In2GaAlNP3 (Cm) was studied in r²SCAN, where its mean nearest-neighbor distance dNN(In) equals 2.386 Å.